formula, case, functional, remark, result
"MoCl₅ precursor or reactant on a dried a-SiO₂ film surface with strained, exposed Si and 1.4 free OH/nm²", "molecular adsorption, coverage 0.69 nm⁻²", r2SCAN+rVV10, "one small patch, and a learned potential made the glass; the surface is metastable, as it has a lower form; at best metastable, as a reacted form is lower in r2SCAN+rVV10", E_def(surface) 1.31 eV; adsorbate strain energy (distortion/interaction analysis) 0.77 eV; E_int between the deformed adsorbate and surface -3.04 eV; nonlocal dispersion contribution to the adsorption energy -0.51 eV; change in zero-point vibrational energy on adsorption 0.04 eV; ω_max of the adsorbate (harmonic) 417 cm⁻¹
O₂ adsorbed on the clean Ru(0001) surface, "molecular adsorption, coverage 0.99 nm⁻²", r2SCAN+rVV10, "a lower site may have been missed; at best metastable, as a reacted form is lower in r2SCAN+rVV10", E_def(surface) 0.12 eV; adsorbate strain energy (distortion/interaction analysis) 1.55 eV; E_int between the deformed adsorbate and surface -3.94 eV; nonlocal dispersion contribution to the adsorption energy -0.20 eV; change in zero-point vibrational energy on adsorption 0.03 eV; ω_max of the adsorbate (harmonic) 620 cm⁻¹
Cl2 adsorbed on amorphous Al2O3 with 7.2 OH per nm², "coverage 0.90 per nm², intact", r2SCAN+rVV10, "one small patch, and a learned potential made the glass; the surface is metastable, as it has a lower form", E_def(surface) 0.09 eV; adsorbate strain energy (distortion/interaction analysis) 0.07 eV; E_int between the deformed adsorbate and surface -0.82 eV; nonlocal dispersion contribution to the adsorption energy -0.22 eV; change in zero-point vibrational energy on adsorption 0.02 eV; ω_max of the adsorbate (harmonic) 410 cm⁻¹
Ti(OiPr)4 adsorbed on bare TiN(100), "coverage 0.56 per nm², intact", r2SCAN+rVV10, -, E_def(surface) 0.98 eV; adsorbate strain energy (distortion/interaction analysis) 3.68 eV; E_int between the deformed adsorbate and surface -9.03 eV; nonlocal dispersion contribution to the adsorption energy -1.40 eV
"HfCl₄ on the GaAs(100) 2×2 reconstruction, As-dimer terminated, one H per dimer", "molecular adsorption, coverage 0.78 nm⁻²", r2SCAN+rVV10, -, E_def(surface) 0.09 eV; adsorbate strain energy (distortion/interaction analysis) 0.39 eV; E_int between the deformed adsorbate and surface -1.38 eV; nonlocal dispersion contribution to the adsorption energy -0.43 eV; change in zero-point vibrational energy on adsorption 0.01 eV; ω_max of the adsorbate (harmonic) 371 cm⁻¹
SiHMe3 adsorbed on a free monolayer of h-BN, "molecular adsorption, coverage 0.74 nm⁻²", r2SCAN+rVV10, -, E_def(surface) 0.00 eV; adsorbate strain energy (distortion/interaction analysis) 0.00 eV; E_int between the deformed adsorbate and surface -0.30 eV; nonlocal dispersion contribution to the adsorption energy -0.22 eV
thiophene adsorbed on amorphous Si3N4 with 4.3 NH2 and 4.3 NH per nm², "molecular adsorption, coverage 0.86 nm⁻²", r2SCAN+rVV10, "one small patch, and a learned potential made the glass; the surface is metastable, as it has a lower form", E_def(surface) 0.02 eV; adsorbate strain energy (distortion/interaction analysis) 0.00 eV; E_int between the deformed adsorbate and surface -0.57 eV; nonlocal dispersion contribution to the adsorption energy -0.30 eV
"Ti(OMe)4 adsorbed on bare Ge(100), with buckled dimers (p(2×2))", "molecular adsorption, coverage 0.78 nm⁻²", r2SCAN+rVV10, -, E_def(surface) 0.50 eV; adsorbate strain energy (distortion/interaction analysis) 1.24 eV; E_int between the deformed adsorbate and surface -3.31 eV; nonlocal dispersion contribution to the adsorption energy -0.58 eV
"atomic F adsorbed on fluorinated bixbyite In2O3(111), with 10.1 F per nm²", surface concentration 0.56E14 cm-2, r2SCAN+rVV10, "the gap nearly closes, so it's sensitive to the cell and method; one of several forms of this termination; a bond of the surface opens", E_def(surface) 2.49 eV; E_int between the deformed adsorbate and surface -4.37 eV; nonlocal dispersion contribution to the adsorption energy -0.08 eV; change in zero-point vibrational energy on adsorption 0.05 eV; ω_max of the adsorbate (harmonic) 447 cm⁻¹
"N₂/Si(100) adsorption system, bare p(2×2) substrate with buckled dimers", "molecular adsorption, coverage 0.85 nm⁻²", r2SCAN+rVV10, -, E_def(surface) 0.10 eV; adsorbate strain energy (distortion/interaction analysis) 0.01 eV; E_int between the deformed adsorbate and surface -0.33 eV; nonlocal dispersion contribution to the adsorption energy -0.11 eV; change in zero-point vibrational energy on adsorption 0.05 eV; ω_max of the adsorbate (harmonic) 2229 cm⁻¹
MoCl₅ adsorbed on the clean Cu(111) surface, "molecular adsorption, coverage 1.14 nm⁻²", r2SCAN+rVV10, -, E_def(surface) 0.14 eV; adsorbate strain energy (distortion/interaction analysis) 1.85 eV; E_int between the deformed adsorbate and surface -5.81 eV; nonlocal dispersion contribution to the adsorption energy -0.80 eV; change in zero-point vibrational energy on adsorption 0.00 eV; ω_max of the adsorbate (harmonic) 373 cm⁻¹
SiCl₄ adsorbate on a clean AlN(101̄0) substrate, "molecular adsorption, coverage 1.08 nm⁻²", r2SCAN+rVV10, "at best metastable, as a reacted form is lower in r2SCAN+rVV10", E_def(surface) 0.03 eV; adsorbate strain energy (distortion/interaction analysis) 0.05 eV; E_int between the deformed adsorbate and surface -0.83 eV; nonlocal dispersion contribution to the adsorption energy -0.37 eV; change in zero-point vibrational energy on adsorption 0.02 eV; ω_max of the adsorbate (harmonic) 643 cm⁻¹
AlMe3 adsorbed on amorphous Ta2O5 with 4.7 OH per nm², "coverage 0.79 per nm², intact", r2SCAN+rVV10, "one small patch, and a learned potential made the glass; the surface is metastable, as it has a lower form", E_def(surface) 0.48 eV; adsorbate strain energy (distortion/interaction analysis) 0.42 eV; E_int between the deformed adsorbate and surface -2.69 eV; nonlocal dispersion contribution to the adsorption energy -0.39 eV
"SiMe2(NMe2)2 adsorbed on Ir(111), with a quarter layer of O in fcc hollows (2×2)", "molecular adsorption, coverage 0.98 nm⁻²", r2SCAN+rVV10, -, E_def(surface) 0.05 eV; adsorbate strain energy (distortion/interaction analysis) 0.55 eV; E_int between the deformed adsorbate and surface -2.25 eV; nonlocal dispersion contribution to the adsorption energy -0.85 eV
"NH3 adsorbed on fluorinated anatase TiO2(001), with 4.7 terminal F per nm²", "molecular adsorption, coverage 0.78 nm⁻²", r2SCAN+rVV10, the real surface's reconstruction is left out, E_def(surface) 0.73 eV; adsorbate strain energy (distortion/interaction analysis) 0.01 eV; E_int between the deformed adsorbate and surface -2.07 eV; nonlocal dispersion contribution to the adsorption energy -0.19 eV; change in zero-point vibrational energy on adsorption 0.13 eV; ω_max of the adsorbate (harmonic) 3567 cm⁻¹
pyridine adsorbed on amorphous InGaZnO4 with 6.9 OH per nm², "molecular adsorption, coverage 0.86 nm⁻²", r2SCAN+rVV10, "one small patch, and a learned potential made the glass; the surface is metastable, as it has a lower form; a bond of the surface opens", E_def(surface) 0.56 eV; adsorbate strain energy (distortion/interaction analysis) 0.02 eV; E_int between the deformed adsorbate and surface -1.66 eV; nonlocal dispersion contribution to the adsorption energy -0.29 eV